First-principles data

At the ωB97M-V/SMD//B3LYP-D4 with no outer waters level, [Ga(CH$_{3}$S)(H$_{2}$O)$_{5}$]²⁺(aq) (octahedral, singlet, ligand bound by 1 thiol S; ligand, in any protonation state: methanethiolate) shows a Wiberg bond order from Ga to the ligand's thiol S of 0.91, a WBI_min(Ga–OH2) of 0.35 and a largest Wiberg index between gallium and any aqua ligand of 0.36.